As4 Ba2 La3 (R-3m), compare: mixture by DFT-PBE => volume in PBE 36.38 Å³ per atom, formation energy in PBE -1.329 eV per atom